Crystal, Symmetry, Functional, Result
Ba2VWO6, Fm-3m, HSE06, density 7.56 g/cm³
Cs5VP2Br2, P42/mmc, r²SCAN, density 3.99 g/cm³; energy above competing phases 120 meV/atom; cohesive energy 2.78 eV/atom; states at Fermi level 0.11 per eV per atom